Calculated properties

Formula; Space group; Case; Functional; Remark; Result
NbRuIr2; P4/mmm; -; r²SCAN; -; bulk modulus 324 GPa
Sr₂Au₂TiSe₅; C2/m, #12; -; r²SCAN; -; mean bond length between the Au site and its 4 nearest neighbours 2.661 Å
Ag2HfSSe2; C2/m; -; r²SCAN; -; mean atomic volume 23.3 Å3/atom
HfNb₂Sn; P2₁/m, #11; -; PET-OMat-S (machine-learned potential); -; bulk modulus 134 GPa
Ti2Fe2Rh2GaAl; P-4m2; -; HISS; -; "calculated smallest valence-to-conduction band gap at the same k-point 1.611 eV; harmonic average of the effective mass of holes over crystal directions 0.406 m0"
Y₂Pb; P4/nmm, #129; using the Y₂Sb cell parameters; GGA-PBEsol; -; "shear modulus (VRH average) 40.21 GPa; VRH Young's modulus 101.8 GPa; elastic modulus C11 107.6 GPa; elastic modulus C12 59.34 GPa; elastic modulus C13 40.06 GPa; elastic modulus C33 160.3 GPa"
Ti₂CrIr₂NiAl₂; P-4m2, #115; -; BEEF-vdW; -; magnetization M 0.13 μB per atom
GaAlSTeSe; P1; -1% biaxial strain in the (100) plane; r²SCAN; -; mean atomic volume 26.4 Å3/atom
LaMn2; Fd-3m; -; vdW-DF; not the ground state; E_f 0.27 eV atom⁻¹
Ir₃Ni₅; Cmmm, #65; -; MACE-MPA-0 (machine-learned potential); -; lowest optical phonon frequency at Γ (imaginary shown as negative) 87.76 1/cm
Cu₆AlSn; P-6m2, #187; using the Cu₆InSn cell parameters; HISS; -; calculated VBM–CBM gap 0.00 eV
HfTiPtS6; Cm; -; BEEF-vdW; -; harmonic average of the effective mass of holes over crystal directions 1.122 m0